Calculated properties

Within transition-state theory on rev-vdW-DF2//r2SCAN+rVV10, the reaction O-[C3H9Si]* + TiBr4 → O-TiBr3* + [C3H9Si]Br at a full inhibitor layer of (dimethylamino)trimethylsilane (bound by SiMe3(NMe2) + H* → SiC3H9* + C2H7N; 2.8 per nm²), less one molecule per cell, on a-SiO2 (4.1 OH/nm²) (surface cell area 1.45 nm², p = 10 Pa) (remark: not checked against measurements; one patch of a glass that a learned potential made; the slab has a lower form; with estimated vibrations) is found to have a log10 of the rate constant of the reaction from the adsorbed state in s⁻¹ (400 °C) of -2.5.

Within rev-vdW-DF2//r2SCAN+rVV10, the reaction Ru(tmm)(CO)3 → Ru(tmm)(CO)2* + CO (Ru(tmm)(CO)3 = tricarbonyl(trimethylenemethane)ruthenium) at a full inhibitor layer of butanethiol (bound by BuSH → C4H9S* + H*; 0.8 per nm²) on bare amorphous HfO2 (1.19 nm² cell) (remark: not checked against measurements; one patch of a glass that a learned potential made) is found to have a reaction energy (from the separated reactants to the adsorbed products) of 0.44 eV and a reaction energy (from the separated reactants to the separated products) of 0.80 eV.

Within rev-vdW-DF2//r2SCAN+rVV10, the reaction Si2Cl6 → SiCl3* + SiCl3* at a full inhibitor layer of butanethiol (bound by BuSH → C4H9S* + ½ H2; 5.6 per nm²) on bare TiN(100) (1.78 nm² cell) (remark: not checked against measurements; from a constrained structure, not a true saddle; the inhibitors move aside, over an unknown barrier; the reference layer relaxed to a lower form) is found to have a transition-state energy (relative to the separated reactants) of 5.92 eV, an activation barrier (from the adsorbed state) of 6.26 eV and a shift of the transition-state energy by the inhibitor (inhibited less uninhibited surface, each at its best site) of 8.21 eV.

The reaction Hf(OiPr)4 → C12H27HfO4* + H* (by C-H scission; Hf(OiPr)4 = tetraisopropoxohafnium) at a full inhibitor layer of aniline (bound by aniline → C6H6N* + ½ H2; 2.7 per nm²) on bare (110) face of tungsten (surface cell area 1.48 nm², p = 10 Pa) was studied in transition-state theory on optB88-vdW//r2SCAN+rVV10 (remark: not checked against measurements; assumes that the H is carried off; with estimated vibrations), where its log10 of the net rate per site in s⁻¹, ignoring competing reactions (150 °C) equals -6.2, its log10 of the net rate per site in s⁻¹, ignoring competing reactions (250 °C) equals -4.5 and its log10 of the net rate per site in s⁻¹, ignoring competing reactions (350 °C) equals -4.8.